DFT results

At the r2SCAN level, K$_{2}$Sb$_{4}$O$_{11}$ in #51 shows a density of 4.53 g/cm³, an energy above competing phases of 20 meV/atom and a cohesive energy of 4.18 eV/atom.
According to r2SCAN, Sr3NiNb2O9 in P-3c1 has a formation energy of -2.97 eV per atom.
At the r2SCAN level, a neutral oxygen-site vacancy (VO) in Ni$_{4}$TaW$_{3}$O$_{16}$ (nickel tantalum tungsten oxide) in #3 (O-rich) shows a formation energy of 1.29 eV.
According to r2SCAN, the (1$\bar{1}$1) surface of LiCaLu$_{31}$O$_{46}$ (lithium calcium lutetium oxide) in #1 (remark: may be polar) has a surface energy of 1.12 J/m².
According to r2SCAN, the (131) surface of MgHf$_{4}$MoN$_{6}$ (magnesium hafnium molybdenum nitride) in #12 has a surface energy of 1.60 J/m².
At the r2SCAN+D4 level, ZnTa2S6 in P-31m shows a theoretical band gap of 0.86 eV.
According to r2SCAN, Bi$_{7}$PmLa$_{7}$IO$_{32}$ in #1 has a density of 7.53 g/cm³ and an energy above competing phases of 45 meV/atom.
At the r2SCAN+rVV10, averaged at 300 K level, InBrCl$_{2}$ in #70 shows a mean hole mass of 1.38 mₑ.